DFT results

NbNiPt (space group C2/c) (+3% biaxial strain in the (001) plane) was studied in DFT (r2SCAN), where its maximum first-shell bond length around platinum equals 2.863 Å and its (001) out-of-plane strain equals -2.169 %.

Within DFT-PBEsol, Ca₂RuGaN (space group P4/mmm, No. 123) is found to have a stiffness matrix element C33 of 380.2 GPa, a stiffness matrix element C44 of 53.53 GPa, a Poisson's ratio (Hill) of 0.258, a polycrystalline longitudinal sound velocity of 5.670 km s⁻¹, a transverse elastic wave velocity in the polycrystal of 3.239 km s⁻¹ and a Debye temperature from elastic constants of 407.8 K.

TaNb2Mo3 (space group Cmmm) was studied in DFT-PBEsol, where its lowest zone-center optical phonon frequency (negative if imaginary) equals 123.9 cm-1.

L12 TiIr3 (space group Pm-3m) was studied in r2SCAN+rVV10, where its electronic density of states near the Fermi level (within about 0.2 eV) equals 0.637 states/eV per atom, its Fermi velocity averaged over the Fermi surface equals 4.971 10⁵ m/s, its free-carrier plasma energy averaged over all directions equals 6.055 eV and its direction-averaged ρλ equals 7.889 10⁻¹⁶ Ω m².

Within DFT-PBEsol, LaZnCu₄ (space group F4̄3m, No. 216) is found to have a free-carrier plasma energy averaged over all directions of 4.206 eV, a direction-averaged ρλ of 12.49 10⁻¹⁶ Ω m², a Poisson's ratio (Hill) of 0.373, a polycrystalline longitudinal sound velocity of 4.184 km s⁻¹, a transverse elastic wave velocity in the polycrystal of 1.882 km s⁻¹ and a Debye temperature from elastic constants of 254.8 K.

Within DFT-PBEsol, LiSrAs (space group P6̄m2, No. 187) (remark: without LO-TO splitting) is found to have a highest-frequency Γ mode without LO–TO splitting of 406 cm-1.

InGa₂ (space group Fd3̄m, No. 227) was studied in DFT (r2SCAN), where its atomic volume equals 21.0 Å^3/atom.

SnGe₅N₈ (space group F4̄3m, No. 216) (+1.6% biaxial strain in the (001) plane) was studied in DFT-PBEsol, where its energy relative to the unstrained structure equals 5.290 meV atom⁻¹ and its avg. in-plane stress (+ = tension) equals 4.931 GPa.

K2HfF4BrCl (space group Cm) (at 1.5 GPa) was studied in DFT (r2SCAN), where its lowest zone-center optical phonon frequency (negative if imaginary) equals 32.65 cm-1, its relative permittivity ε_r (electronic contribution, averaged over directions) equals 2.471 and its n_avg (long-wavelength limit, mean over directions) equals 1.572.

ZrHfN₂ (space group Pmmn, No. 59) (on the lattice of ZrTiN2) was studied in DFT-PBEsol, where its electronic density of states near the Fermi level (within about 0.2 eV) equals 0.279 states/eV per atom.

Ga₂AlP₂As (space group I4̄m2, No. 119) was studied in GFN1-xTB (tight binding), where its incompressibility equals 65 GPa.

KCaCoH6 (space group F-43m) was studied in LAK, where its effective mass of electrons equals 0.86 m_e.

Measurements on unstrained ZnSe (F-43m) find a static permittivity of 9.2 (300 K). sphalerite zinc selenide (+1.5% uniaxial strain along [001]) was studied in DFT-PBEsol (remark: doubtful), where its total (electronic + ionic) dielectric constant equals 10.4.

Within DFT-PBEsol, CaF₂ (calcium fluoride) (space group Fm3̄m, No. 225) (+3% biaxial strain in the (110) plane, other dimensions held) is found to have an energy relative to the unstrained structure of 13.63 meV atom⁻¹ and an avg. in-plane stress (+ = tension) of 5.094 GPa.

Within DFT-PBEsol, KAgCaSeS (space group P1̄, No. 2) is found to have an atomic volume of 29.3 Å^3/atom.

MgScPtRh (space group F-43m) was studied in r2SCAN+rVV10, where its formation energy per atom equals -1.01 eV per atom.

SrHOI (space group P6₃mc, No. 186) (-3% biaxial strain in the (0001) plane, other dimensions held) was studied in DFT (r2SCAN), where its average nearest-neighbour interatomic distance equals 1.857 Å, its shortest I–neighbor distance in the first coordination shell equals 3.012 Å and its maximum first-shell bond length around iodine equals 3.809 Å.

Within DFT (r2SCAN), HgMg3Te3Se (space group Pm) (remark: doubtful) is found to have a relative permittivity ε_r (electronic contribution, averaged over directions) of 6.213 and a n_avg (long-wavelength limit, mean over directions) of 2.493.

TiCuAl₂ (space group P4/mmm, No. 123) (on the lattice of ScCuAl2) was studied in DFT (LDA), where its calculated band gap equals 0.00 eV.

Within rev-vdW-DF2, IrSnTe₄ (space group C2/m, No. 12) is found to have an electronic density of states near the Fermi level (within about 0.2 eV) of 0.469 states/eV per atom.

MgCdSeS (space group P1, No. 1) was studied in DFT (r2SCAN), where its average distance d_avg from Se to the 4 nearest atoms equals 2.633 Å.

Within DFT (r2SCAN), Si3GeC4 (space group P-43m) is found to have a maximum phonon frequency at Γ (simulation cell) of 819.3 cm-1 and an energy relative to the composition-weighted average of SiC and GeC in their F4̄3m forms of 5.812 meV atom⁻¹.

AgCuZnSiSe₄ (space group I4̄, No. 82) was studied in DFT (LDA), where its calculated smallest valence-to-conduction band gap at the same k-point equals 0.276 eV.

Ti₈Mo₂NiPt (space group I4/mmm, No. 139) (-1.5% biaxial strain in the (100) plane) was studied in DFT-PBEsol, where its c-axis lattice parameter equals 18.54 Å, its theoretical density equals 7.609 g cm⁻³, its average nearest-neighbour interatomic distance equals 2.629 Å, its shortest Ti–neighbor distance in the first coordination shell equals 2.624 Å, its maximum first-shell bond length around titanium equals 3.166 Å and its (100) out-of-plane strain equals 1.736 %.